Calculated properties

transition-state theory on r²SCAN+rVV10 (no better than guessing on published processes) predicts that the initial uptake of tetrakis(dimethylamido)hafnium after the inhibitor trimethoxy(propyl)silane (100 Pa; a layer with a one-molecule gap in each cell wherever it stays) on TiN(111) having a complete layer of O at the next N positions with H on one O in three, as against amorphous HfO2 with 6.7 OH/nm² (p_precursor = 10 Pa) (remark: this method missed its lab check on sticking probabilities; first steps on ideal surfaces, not a film's selectivity; one patch of a glass that a learned potential made; the limits are for a further step that takes 1 s or no time; this approach missed its lab check on selectivity; uptake on oxidised TiN may be too high) has a lower limit of log10 of the uptake rate on oxidized TiN over that on HfO2 at 150 °C of 4.1 and an upper limit of log10 of the uptake rate on oxidised TiN over that on HfO2 at 150 °C of 11.6.